Simulation summary

At the PET-MAD-S 1.6 (machine-learned potential) level, ordered Ir$_3$Si$_{0.5}$Ge$_{0.5}$ (I$\bar{4}$2m) shows a formation energy of -0.23 eV per atom.

According to LDA, HfZrBr$_5$Cl (Cm) (remark: doubtful: it includes the strain energy of another functional's geometry) has a formation energy of -1.73 eV per atom.

According to HSE06, Co4AlSi3 (Im-3m) has a formation energy of -0.46 eV per atom.

At the PET-MAD-S 1.6 (machine-learned potential) level, SrMgPd$_6$ (P4/mmm) shows a formation energy of -0.42 eV per atom.